Crystal; Space group; System; Method; Isotropic HFCC for ¹³C [MHz]; Dipolar ¹³C hyperfine coupling constant T (A∥ = a_iso + 2T) [MHz]; Spin-up minus spin-down electron count in the atom's Voronoi cell [electrons]
3C-SiC; F-43m; complex of substitutional B on the Si site and substitutional B on the C site (B_Si–B_C), 3C polytype, charge -1, spin 1/2, about C3v symmetry, nucleus: C with 4 Si at 1.88 to 1.92 Å, 3.15 Å from the atom with the most spin, mean of 3 alike; DD-PBE0 on HSE06 geometries; 11.1; 3.15; 0.029